First-principles data

PBE+D2 predicts that MnPd2Cu (Fm-3m, #225) has a net magnetic moment μ of 1.1 μ_B/atom.
r2SCAN+rVV10 gives CuAu-I-type PtMn (remark: not the ground state) a net magnetic moment μ of 2.3 μ_B/atom.
r²SCAN predicts that ScSb2CoO6 (C2/c, #15) has a net magnetic moment μ of 0.0 μ_B/atom.
GGA-PBEsol predicts that Fe4N (P-43m) has a net magnetic moment μ of 1.4 μ_B/atom. When Fe4N (Pm-3m) is measured, the saturation moment per atom is 1.8 μB.
r²SCAN gives Ba3LaCrO6 (R-3c, #167) a net magnetic moment μ of 0.3 μ_B/atom.
GGA-PBE gives Fe3SSe2 (P-6m2, #187) (uniaxial ε_[1-100] = -2.4%, ε⊥ = 0) a net magnetic moment μ of 0.9 μ_B/atom.
AM05+U gives WV3O8 (C2/m) a net magnetic moment μ of 0.4 μ_B/atom.
HSEsol predicts that ordered NaMnP0.25As0.75 (Pmm2, #25) (FM) has a net magnetic moment μ of 1.3 μ_B/atom.